Computed values

SevenNet-l3i5 (machine-learned potential) gives Mn3Fe2Ni [I4/mmm, No. 139] a Hill shear modulus of 58.95 GPa, a polycrystalline Young's modulus (Hill) of 149.2 GPa, an elastic modulus C11 of 261.3 GPa, an elastic modulus C12 of 16.51 GPa, an elastic modulus C13 of 84.06 GPa and an elastic modulus C33 of 107.7 GPa. SevenNet-l3i5 (machine-learned potential) gives Hf5In2Sn [I4/mmm, No. 139] a Hill shear modulus of 26.22 GPa, a polycrystalline Young's modulus (Hill) of 72.17 GPa, an elastic modulus C11 of 121.9 GPa, an elastic modulus C12 of 93.95 GPa, an elastic modulus C13 of 83.66 GPa and an elastic modulus C33 of 113.6 GPa.